1. Li (metallic lithium), film, in (0001) orientation,, approximately 10 Å thick, with Au on the outermost Li sites: DFT-LDA DOS within ~0.2 eV of EF 0.336 states/eV per atom